Simulation summary

Within DD-r2SCAN, the complex formed by substitutional chlorine on the carbon site and substitutional vanadium on the silicon site in 4H-silicon carbide (C(h) and Si(h) sites, total moment 2 μB at q = 0 and 3 μB at q = -1, metastable geometry at q = 0) (remark: the spin is unsure; depends on the cell's size; such barriers missed their lab check, and real ones can be far lower) is found to have a Marcus barrier height for electron trapping at the defect with charge 0 of 0.00 eV.